{"compound": "low-density amorphous structure of InGaZnO4 at 5.53 grams per cubic centimetre", "system": "In atom (with a share of the trapped electrons; neighbours O at 2.17, 2.23, 2.29 and 2.30 Å; nearest metal Zn at 3.01 Å; 4.04 Å from the defect) at interstitial H (charge -1; as a hydroxyl; nearest metals Ga at 2.3 Å, Zn at 2.4 Å, Zn at 2.7 Å, Ga at 2.8 Å and In at 2.9 Å)", "method": "HSE06 ΔSCF on r2SCAN geometries", "remark": "not checked against measurements; a learned potential made the glass; metals trap two of the electrons, and in HSE06 such forms are almost never as stable as charge +1; without the cell's charged background, about 0.2 eV higher per unit of positive charge", "In 3d BE shift vs. mean In BE of the defect-free film [eV]": -0.25}